First-principles data

At the r2SCAN level, β-gallium oxide (Ga tetrahedral site) shows a radial distance R of the 3 nearest O atoms from Ga of 1.84 Å, a Ga–O stretching force constant for the 3 nearest O neighbors of 13.2 eV/Å², a d(Ga–O) for the 4th nearest O atom of 1.87 Å and a spring constant along the line from gallium to the 4th closest oxygen atom of 10.5 eV/Å².